Within DFT-r2SCAN, CuSrZn (Pnma) is found to have a mean atomic volume of 22 A^3/atom.